gaseous ZrCl4(C2H4)⁻, doublet, anion of: tetrachloro(ethylene)zirconium
functional: ωB97X-D3(BJ)
Hirshfeld spin population on the ethylene ligand: 0.57

gaseous RhCp(C2H4)(CO)⁻, doublet, anion of: carbonyl(cyclopentadienyl)(ethylene)rhodium
functional: ωB97X-D3(BJ)
Hirshfeld spin population on the ethylene ligand: 0.03
Hirshfeld spin population of the CO ligand: 0.29